First-principles data

compound, space group, functional, remark, result
rhombohedral RhAl (rhodium aluminide), R-3m, HSE06 hybrid DFT, -, DOS within ~0.4 eV of EF 0.217 states/eV per atom
Ta3CrMo2Co3Pt3, P-1, HSE06 hybrid DFT, doubtful: it relaxed to a cell whose proportions differ from the given one's by over 8%, DOS within ~0.4 eV of EF 0.493 states/eV per atom; spin polarization ratio near the Fermi energy 1.43 %; maximum site-projected spin moment 3.462 Bohr magnetons